DFT results

LAK on r2SCAN geometries gives an In atom (with a share of the trapped electrons; neighbours O at 2.10, 2.16, 2.18, 2.20 and 2.57 Å; nearest metal In at 3.04 Å; 1.93 Å from the defect) at an O vacancy (charge 0; the missing O was bonded to 3 In; nearest metals In at 1.8 Å, In at 1.9 Å, In at 2.3 Å, Ga at 3.2 Å and Zn at 3.6 Å) in low-density amorphous structure of InGaZnO₄ at 4.75 grams per cubic centimetre (remark: such values missed their lab check, which had only other elements; a learned potential made the glass) a nuclear quadrupole interaction constant C_Q(¹¹⁵In) of -172 MHz and an EFG asymmetry parameter η of 0.87.
r2SCAN+rVV10 gives the reaction [C4H3N]H* + Hf(NMe2)4 → [C4H3N]Hf(NMe2)3* + HNMe2 (Hf(NMe2)4 = tetrakis(dimethylamido)hafnium) at a full inhibitor layer of pyrrole (bound by pyrrole → C4H4N* + ½ H2; 4.7 per nm²), less one molecule per cell, on bare W(110) (1.48 nm² cell) a net Bader charge of the reacting H atom at the TS of 0.49 e and a net Bader charge of the reacting Hf atom at the TS of 2.39 e.
rev-vdW-DF2 predicts that the reaction Al(hfac)(CH3)* → Al(CH3)* + hfac* on Cu(111) (hfac: hexafluoroacetylacetonate) has a length of the breaking Al-O bond in the transition state of 2.96 Å, a modulus of the imaginary harmonic frequency of the transition structure on a rigid slab of 51 cm^-1, a transition-state net Bader charge of the adsorbate of 0.12 e and a zero-point energy contribution to the forward activation barrier of -0.05 eV.
r2SCAN+rVV10 gives initially bare monoclinic HfO2(-111), after replacing 0.8 O per nm² by S (1.31 nm² cell) (remark: from a provisional projection) a mean S-Hf ICOHP for added S bonded to 3 Hf of -3.72 eV and a mean BO(S–Hf) by ICOBI, added S bonded to 3 Hf of 0.64.
LC-ωPBE-D3(BJ)/SMD//B3LYP-D4 predicts that the aqueous cleavage of the Si-O bond of Si(CH2Cl)(OH)2-OSiH3 (a cluster model of a low-k film or a silane's monolayer) by water (helped by H3PO4) (1 M etchant, 3 more waters treated explicitly, associative channel) (remark: this method missed its lab check) has an overall free-energy barrier ΔG‡ (25 °C, largest climb from the reactants or any earlier minimum) of 88.2 kJ/mol and a log₁₀(k_TST/s⁻¹) per bond (25 °C, [etchant] = 1 M) of -2.7.
DD-RSH-CAM gives Au on Si's site in 3C-SiC [F-43m] a zero-phonon energy for electron capture at a centre of charge +1 of 1.72 eV, a lattice reorganization energy λ (e⁻ capture, initial q = +1) of 0.23 eV, a mean energy of the phonons coupled to electron capture by a center of charge +1 of 81 meV, a Huang–Rhys factor S (lower bound, electron capture, q = +1) of 2.9, a classical electron capture barrier ΔE_b (initial charge +1) of 2.37 eV and a luminescence peak if a centre of charge +1 captures an electron radiatively of 1.49 eV.
HSE06 predicts that an O vacancy in the near-interface region of SiO₂ on polar-face GaN (1.2 Å into amorphous SiO₂ from interface 1 (Ga face, (0001), of GaN), site bonded to 1 Ga + 1 Si) (remark: one site in one model; a metastable level; this method missed its lab check) has a vertical charge transition level above the GaN VBM (charge +1 → +2) of 1.33 eV, a Franck-Condon shift in the final state of the +1 → +2 charge transition of 1.29 eV and a mass-weighted structural difference between the equilibrium geometries in charge states +2 and +1 of 4.2 amu^½ Å.
r2SCAN (VASP) predicts that Pb substituting for Ge at the (111) coherent twin boundary in Ge [Fd3̄m, no. 227] (q = 0) (remark: not checked against measurements) has a segregation energy at the site closest to the fault plane (negative = bound) of -0.048 eV.
r2SCAN predicts that the wurtzite polymorph of GaN ((0001) epitaxial film, +2% biaxial strain, polarization reversal of 48 formula units along the lowest path found without constraints) (remark: not checked against measurements) has a switching barrier E_b of 109.5 meV per formula unit.
HSE06 + one-dimensional multiphonon theory gives the germanium-vacancy pair (Ge_Si–V_N) in β-Si₃N₄ [P6₃/m, no. 176] (3-fold Si-coordinated N site, mean distance 1.73 Å, total magnetic moment 1 μB for q = 0 and 0 μB for q = -1, metastable configuration for q = -1) (remark: from an extrapolated curve; other routes probably dominate; such values missed their lab check badly, and real capture can be far faster) a hole trapping cross-section at 300 K, direct multiphonon mechanism, trap charge -1 before capture of 7.9e-21 cm², a hole trapping cross-section at 150 K, direct multiphonon mechanism, trap charge -1 before capture of 3.2e-21 cm², a hole trapping cross-section at 450 K, direct multiphonon mechanism, trap charge -1 before capture of 3.1e-20 cm², a direct multiphonon hole capture coefficient at 300 K for the defect in charge state -1 of 9.1e-14 cm³/s and an activation energy of the hole capture cross section near 300 K for charge state -1 of 0.07 eV.
HSE06 gives H interstitial near the amorphous Al₂O₃/amorphous In₃GaZn₂O₈ interface (depth of 3.2 Å in amorphous Al₂O₃ from interface 1, 1 O neighbor(s) in charge state +1, 2 Al and 1 Zn neighbor(s) in charge state -1) (remark: one site in one model; one charge is only metastable; this method missed its lab check) a +1/0 trap level above the valence band edge of amorphous In₃GaZn₂O₈ of 5.49 eV, a trap depth below the conduction band of amorphous In₃GaZn₂O₈, +1/0 transition of -3.23 eV, a +1/0 trap level above the valence band edge of amorphous Al₂O₃ of 5.48 eV and a trap depth below the conduction band of amorphous Al₂O₃, +1/0 transition of -0.04 eV.
LAK on r2SCAN geometries predicts that a Ga atom (bonded to 5 O; 3.29 Å from the defect) at an O vacancy holding one H (charge -1; as H on metal; the missing O was bonded to 3 In and 1 Zn; nearest metals In at 1.7 Å, In at 2.1 Å, In at 2.5 Å, In at 2.7 Å and Zn at 3.7 Å) in amorphous In-Ga-Zn oxide (In:Ga:Zn = 3:1:2) (remark: such values missed their lab check; a learned potential made the glass; it may ionize in a larger cell; metals trap two of the electrons, and in HSE06 such forms are almost never as stable as charge +1) has a quadrupole interaction constant C_Q of the ⁷¹Ga nucleus of 10.8 MHz.